DFT results

Cd4SSe2Te in Cm; GLLB-SC; effective mass of electrons: 0.11 m_e
Ga2TeSe in P3m1; optB88-vdW (remark: doubtful: the gap is so narrow that the bands may be inverted); effective mass of electrons: 0.08 m_e
GeLaNbO8Si in I-4m2; r²SCAN (remark: doubtful); effective mass of electrons: 5.99 m_e
Ag4Pb2HfSnSe8 in C2; PBE; effective mass of electrons: 0.61 m_e